{"formula": "Ti6SnBi2", "sg": "P-62m", "xc": "r2SCAN", "worst-axis ρ_0λ [×10⁻¹⁶ Ω m²]": 64.8}
{"formula": "Co1 In3 Sn2 Y3", "sg": "P-62m, no. 189", "xc": "r2SCAN", "worst-axis ρ_0λ [×10⁻¹⁶ Ω m²]": 47.0}
{"formula": "Fe2 Ge2 Nd1", "sg": "I4/mmm, no. 139", "xc": "r2SCAN", "worst-axis ρ_0λ [×10⁻¹⁶ Ω m²]": 19.5, "current spin polarisation P [%]": 62}
{"formula": "Pt4 Ru1 W5", "sg": "P4/mmm, no. 123", "xc": "r2SCAN", "worst-axis ρ_0λ [×10⁻¹⁶ Ω m²]": 44.7}
{"formula": "Nb1 Ru1 Zr2", "sg": "P4/mmm, no. 123", "xc": "r2SCAN", "worst-axis ρ_0λ [×10⁻¹⁶ Ω m²]": 15.7}
{"formula": "Ba4ZnN", "sg": "I41/a", "xc": "r2SCAN", "worst-axis ρ_0λ [×10⁻¹⁶ Ω m²]": 867, "current spin polarisation P [%]": 23}
{"formula": "TaRuGe", "sg": "Ima2", "xc": "r2SCAN", "worst-axis ρ_0λ [×10⁻¹⁶ Ω m²]": 52.9}
{"formula": "YZr2Ru3", "sg": "P4/mmm", "xc": "r2SCAN", "worst-axis ρ_0λ [×10⁻¹⁶ Ω m²]": 15.3}
{"formula": "B1 Ba1 Rh1", "sg": "P4/nmm, no. 129", "xc": "r2SCAN+rVV10", "worst-axis ρ_0λ [×10⁻¹⁶ Ω m²]": 127}
{"formula": "Ca2RhPd", "sg": "P4/mmm", "xc": "r2SCAN", "worst-axis ρ_0λ [×10⁻¹⁶ Ω m²]": 16.5}
{"formula": "Ge2 Sc6 Se3 Sn1", "sg": "C2/m, no. 12", "xc": "r2SCAN", "worst-axis ρ_0λ [×10⁻¹⁶ Ω m²]": 55.7}
{"formula": "Al3 La3 Si2", "sg": "Cmcm, no. 63", "xc": "r2SCAN", "worst-axis ρ_0λ [×10⁻¹⁶ Ω m²]": 29.3}